First-principles data

At the r2SCAN+rVV10 level, H/4H-SiC(11$\bar{2}$0) at 29.8 H per nm², starting from the bare surface (A = 1.07 nm² per surface cell) (remark: a rebuilt layer, which a real surface needn't reach; from a provisional projection) shows a mean H-Si ICOHP for added H bonded to 1 Si of -6.16 eV and an avg. H-Si bond order from ICOBI, added H on 1 Si of 0.92.